Calculations on oxygen-vacancy–chlorine complex near the interface of an amorphous HfO₂ film on amorphous In₂O₃ (2.4 Å into the amorphous In2O3 from interface 1) with TASK (remark: one site in one model; the glass itself may hold the carrier; includes a wider rearrangement of the stack; the same calculation in HSE06 missed its lab check) yield a transition level above valence band of amorphous In2O3 (+3/+1) of 0.13 eV.